First-principles data

We ran r2SCAN on Co<sub>2</sub>GaGe<sub>2</sub> (P-3m1) (remark: without LO-TO splitting) and found that its maximum zone-center phonon frequency (no LO-TO splitting) is 306 cm⁻¹. We ran HSE06 on NbSi<sub>4</sub>C<sub>5</sub> (P3m1) (remark: without LO-TO splitting) and found that its maximum zone-center phonon frequency (no LO-TO splitting) is 896 cm⁻¹. When Lu<sub>2</sub>In (P6<sub>3</sub>/mmc) (cell parameters taken from Y<sub>2</sub>In) is calculated with r2SCAN, the near-Fermi-level density of states (DOS, window half-width ≈ 0.2 eV) is 1.031 states/eV per atom. When Cd<sub>6</sub>HfO<sub>8</sub> (Fm-3m) is calculated with SevenNet-0 (machine-learned potential) (remark: without LO-TO splitting), the maximum zone-center phonon frequency (no LO-TO splitting) is 560 cm⁻¹. We ran HISS on manganese aluminum (P4/mmm) (pressurized to 5 GPa) and found that its net magnetization is 1.87 μ_B/atom. We ran HSE12 on AgCuZnSiSe<sub>4</sub> (I-4) ((100) in-plane biaxial strain of +0.5%) (remark: without LO-TO splitting) and found that its maximum zone-center phonon frequency (no LO-TO splitting) is 422 cm⁻¹. We ran PBEsol on Ni<sub>2</sub>PdO<sub>4</sub> (Cmmm) and found that its largest on-site spin moment is 1.349 Bohr magnetons. We ran LDA on Bi2ScAlO6 (R3) (+0.75% biaxial strain in the (0001) plane) and found that its volume per atom is 12.0 Å³/atom.